r2SCAN+U predicts that WO2F in C2/c (at 600 K) has a phonon frequency below which 50% of the heat is carried of 106 cm⁻¹ and a phonon frequency below which 90% of the heat is carried of 360 cm⁻¹.